DFT results

r2SCAN+rVV10 run on W(110) whose terrace holds 3.5 I atoms per nm², etch step *WI3 + *I → WI4(g) (the W is an adatom, and takes I from the terrace), surface area of 1.13 nm² per cell (remark: not checked against measurements; other bonds change too; the open-shell product is less sure) finished: reaction energy including product desorption = 7.02 eV, E_des(product) = 6.68 eV
ωB97M-V without VV10//ωB97X-D3(BJ) run on gaseous SrCp2, name: bis(cyclopentadienyl)strontium finished: dipole moment μ = 0.19 D